Calculations on In2GaS3 (space group Immm) (+1.5% biaxial strain in the (001) plane) with r2SCAN meta-GGA yield a DOS within ~0.2 eV of EF of 0.270 states/eV per atom, a strain energy of 2.750 meV/atom and a mean in-plane stress σ∥ (positive = tensile) of 1.474 GPa. Calculations on Ca2Si2Se3Te3 (space group Cm) (on the lattice of Ca2Ge2Se3Te3) with vdW-DF-cx yield a DOS within ~0.2 eV of EF of 0.235 states/eV per atom.